BaNi6P2 [P4/mmm] was studied in r²SCAN, where its theoretical density equals 6.86 g cm⁻³.

Within r²SCAN, GdOs2GeSi [I4mm] is found to have a free-carrier plasma frequency of 4.53 eV, a root mean square (RMS) electron velocity on the Fermi surface of 5.00 ×10⁵ m/s, a ρλ of 12.7 ×10⁻¹⁶ Ω m², a smallest intraband plasma frequency of 3.97 eV, a highest plasma frequency ωp in any direction of 5.48 eV and a ρλ product along the best axis of 9.26 ×10⁻¹⁶ Ω m².

Ir3Te4Se2 [C2/m] was studied in r²SCAN, where its atomic volume equals 22.6 Å3/atom.

PbCrSbO6 [P-31c] was studied in HSE, where its theoretical electronic band gap equals 1.22 eV.

NaPb2CeTe4 [P2/m] was studied in r2SCAN+rVV10, where its main component Vzz of the EFG tensor at Na equals 0.08 ×10²¹ V/m², its electric field gradient asymmetry η at the sodium nucleus equals 0.27, its Na quadrupolar coupling constant CQ (absolute value) equals 0.201 MHz and its highest zero-field quadrupole resonance frequency of the Na nuclei equals 0.102 MHz.

Within r²SCAN, GdIrCu [Imma] is found to have a color coordinate L* of 80, a CIELAB red-green coordinate a* of 0.00, a CIELAB b* (+ yellow, − blue) of 1 and a C*ab of 1.

V2PdN [R3m] was studied in r²SCAN, where its electron occupation of the 3d subshell per vanadium atom equals 3.7, its V 3d-band center vs. EF (occupied states) equals -2.59 eV, its electron occupation of the 4d subshell per palladium atom equals 9.2, its Pd 4d-band center vs. EF (occupied states) equals -3.41 eV, its electron occupation of the 2p subshell per nitrogen atom equals 4.1 and its N 2p-band center vs. EF (occupied states) equals -6.75 eV.

AgNiInF6 [P-31c] was studied in r2SCAN+U, where its K/G equals 3.32, its longitudinal sound velocity vL equals 3.81 km s⁻¹, its transverse elastic wave velocity vt equals 1.77 km s⁻¹, its average acoustic velocity equals 1.99 km s⁻¹, its Debye temperature equals 243 K and its theoretical minimum κL equals 0.69 W/(m K).

CaPdPtAl5 [Imm2] was studied in r²SCAN, where its volume-specific absorption cross-section σ_abs/V of a small sphere in H₂O (400–700 nm) equals 16 μm²/μm³ and its volume-specific absorption cross-section σ_abs/V of a small sphere in H₂O (700–1350 nm) equals 4.9 μm²/μm³.

Within r2SCAN+rVV10, HgIn2Te2Se2 [P1] is found to have an occupied Te 5s band centre relative to the VBM of -10.73 eV, an electron occupation of the 5p subshell per tellurium atom of 4.4, an occupied Te 5p band centre relative to the VBM of -2.12 eV, an electron occupation of the 4p subshell per selenium atom of 4.6 and an occupied Se 4p band centre relative to the VBM of -2.45 eV.

Co3GaC [Pm-3m] was studied in r²SCAN, where its net magnetization equals 0.58 μ_B/atom.

Within r²SCAN, Ca2TiO4 [Fddd] is found to have a bulk modulus B of 96 GPa.

Within r2SCAN+U, Na2CuFeF7 [C2/c] is found to have a depth of the other spin channel's band edge below the valence band maximum of 0.47 eV and an energy separation between the spin-up and spin-down conduction band minima of 0.21 eV.

Within r2SCAN+rVV10 shifted to the HSE06 gap, Cs4La3PuS8 [R-3m] is found to have a theoretical absorption onset relative to the band gap of 0.33 eV, a direct absorption onset at α = 10 μm⁻¹ of 4.55 eV, a linear absorption coefficient (direct transitions, 589 nm) of 0.00 per μm and an ideal PCE at 0.5 μm absorber thickness (direct transitions only) of 5.8 %.

Within r²SCAN, Sr4AgAuN2 [Amm2] is found to have a C11 of 95.7 GPa, a C12 of 26.3 GPa, a C13 of 33.2 GPa, a C22 of 84.8 GPa, a C23 of 25.2 GPa and a C33 of 82.1 GPa.

BaZn6Ge2 [P4/mmm] was studied in r²SCAN, where its color coordinate L* equals 82, its CIELAB red-green coordinate a* equals -1, its CIELAB b* (+ yellow, − blue) equals -6 and its C*ab equals 6.

Y2Te4SO14 [P-1] was studied in r²SCAN, where its hole effective mass at 13° from the a axis equals 4.5 m_e, its hole effective mass at 15° from the b axis equals 7.7 m_e and its m* of holes at 13° from the normal to (001) equals 12 m_e.

Within r²SCAN, Zr4Zn2C [Fd-3m] is found to have a mean Zr Bader volume of 16.6 Å^3, a mean Zn Bader volume of 21.0 Å^3 and a mean C Bader volume of 14.9 Å^3.

Tl2Pu3TeO12 [P-1] was studied in r2SCAN+U, where its electron occupation of the 6s subshell per thallium atom equals 1.8, its occupied Tl 6s band centre relative to the VBM equals -3.43 eV, its electron occupation of the 6p subshell per thallium atom equals 0.4, its occupied Tl 6p band centre relative to the VBM equals -2.54 eV, its electron occupation of the 6d subshell per plutonium atom equals 1.5 and its occupied Pu 6d band centre relative to the VBM equals -4.12 eV.

Y8PtSe3S4 [R-3m] was studied in r²SCAN, where its free-carrier plasma frequency equals 2.58 eV, its root mean square (RMS) electron velocity on the Fermi surface equals 3.98 ×10⁵ m/s, its ρλ equals 33.8 ×10⁻¹⁶ Ω m², its smallest intraband plasma frequency equals 2.27 eV, its highest plasma frequency ωp in any direction equals 2.73 eV and its ρλ product along the best axis equals 30.1 ×10⁻¹⁶ Ω m².

Cs2Np2(PO4)F7 [P21/c] was studied in r²SCAN, where its conduction-band density-of-states effective mass equals 10 m_e, its NC (300 K) equals 8.3e+20 per cm³, its CB1–CB2 separation within the CBM spin channel equals 0.00 eV, its spin splitting between the conduction band edges equals 0.98 eV, its hole density-of-states effective mass equals 11 m_e and its NV (300 K) equals 8.9e+20 per cm³.

Within r²SCAN, Cu3AgAl2 [C2/c] is found to have a free-carrier plasma frequency of 6.37 eV, a root mean square (RMS) electron velocity on the Fermi surface of 9.95 ×10⁵ m/s, a ρλ of 13.0 ×10⁻¹⁶ Ω m², a smallest intraband plasma frequency of 5.25 eV, a highest plasma frequency ωp in any direction of 7.11 eV and a ρλ product along the best axis of 11.0 ×10⁻¹⁶ Ω m².

Within HSE, RbCeIn2I6 [R3] is found to have a largest magnitude of the magnetisation integrated over one Ce-centred atomic sphere of 1.01 μB.

BaCu4P10 [R3m] was studied in HSE, where its theoretical smallest direct gap equals 0.70 eV, its bandgap calculated with spin–orbit coupling (SOC) equals 0.70 eV and its theoretical SOC-corrected minimum direct gap equals 0.70 eV.

Within r²SCAN, RhIr3ZnB3 [Pmmm] is found to have a minimum Ir–B interatomic distance of 2.11 Å, a minimum Rh–B interatomic distance of 2.20 Å, a minimum Rh–Zn interatomic distance of 2.71 Å and a minimum Ir–Zn interatomic distance of 2.79 Å.

Within r2SCAN+rVV10, KAgZrTe3 [P21/m] is found to have a heat of formation of -0.95 eV atom⁻¹.

Within r²SCAN, Ca2TiPt4Si3 [P-4m2] is found to have an electron occupation of the 3d subshell per titanium atom of 2.9, a Ti 3d-band center vs. EF (occupied states) of -2.34 eV, an electron occupation of the 5d subshell per platinum atom of 9.0, a Pt 5d-band center vs. EF (occupied states) of -4.36 eV, an electron occupation of the 3p subshell per silicon atom of 3.2 and a Si 3p-band center vs. EF (occupied states) of -3.92 eV.

BaCuO2 [Cmcm] was studied in r²SCAN, where its electron effective mass m* equals 2.90 m_e.

Within r2SCAN+rVV10, Cs2BeSnSe4 [Fddd] is found to have an electron occupation of the 5p subshell per cesium atom of 6.0, an occupied Cs 5p band centre relative to the VBM of -8.00 eV, an electron occupation of the 5s subshell per tin atom of 1.2, an occupied Sn 5s band centre relative to the VBM of -7.59 eV, an electron occupation of the 5p subshell per tin atom of 2.1 and an electron occupation of the 4p subshell per selenium atom of 4.7.

Within r²SCAN, Zr2Ag2Zn15 [R-3m] is found to have an Im ε_inter at ħω = 3 eV of 24 and an Im ε_inter at ħω = 5 eV of 7.0.

Li3CeBr6 [C2] was studied in r2SCAN+U, where its heat of formation equals -1.91 eV atom⁻¹.

Within r²SCAN, Rh4Ir [I4/m] is found to have a bulk modulus B of 303 GPa.